crystal & system & theory & result \\
\hline
ZrO2:Lu (6.25 cat%) in the monoclinic P21/c phase with compensating V_O on 1.56% of sites & ε_xx = ε_yy = +2% referred to the polar phase's (111) plane, this phase's own lowest-energy orientation, one SQS realization, Zr30Lu2O63 & r2SCAN+rVV10 & average Born effective charge of Lu 3.87 e; average Born effective charge of Zr 5.29 e; average Born effective charge of O -2.64 e \\
polar orthorhombic (Pca21) Hf0.5Zr0.5O2 with Lu on 6.25% of the cation sites and Ta on 6.25% of the cation sites & stress-free, one quasi-random Hf14Zr14Lu2Ta2O64 cell & r2SCAN+rVV10 & average Born effective charge of Lu 3.91 e; average Born effective charge of Hf 5.26 e; average Born effective charge of Zr 5.34 e; average Born effective charge of Ta 6.24 e; average Born effective charge of O -2.64 e \\